| compound | case | method | remark | result |
|---|---|---|---|---|
| WSe2 (tungsten diselenide) | Se recoil, 2H stacking, PKA with 3 bonded W, 150-atom cell, 0 K, lattice from r2SCAN+rVV10, launched along [-1 0.24 0.76 0.03] (38° from a bonded neighbour), path 1.0 Å from the Se atom 3.1 Å in front | r2SCAN molecular dynamics | not checked against measurements; from the kinematics of one head-on collision with a free atom | lowest Xe ion impact energy that can deliver the threshold recoil for any residual damage 27.7 eV; electron beam energy threshold for any lasting displacement damage 592 keV |
| amorphous In-Ga-Zn-O (In:Ga:Zn = 3:1:1) | O atom (bonded to 2 In and 1 Ga; 3.60 Å from the defect) at interstitial H (charge -1; as H on metal; nearest metals In at 1.8 Å, In at 1.9 Å, In at 3.1 Å, In at 3.3 Å and Ga at 3.4 Å) | LAK on r2SCAN geometries | such values missed their lab check; a learned potential made the glass; usually not the lowest form at this charge | NQCC C_Q for ¹⁷O 3.74 MHz |